Simulation summary

Formula, Symmetry, Case, Functional, Result
CsHfF3, #221, -, GGA-PBEsol, formation energy per atom -2.39 eV/atom
TaS2, -, "isolated sheet, +2% in-plane biaxial strain", PET-OMat-S (machine-learned potential), lowest optical-branch frequency at the BZ center (negative for an imaginary mode) 210.1 1/cm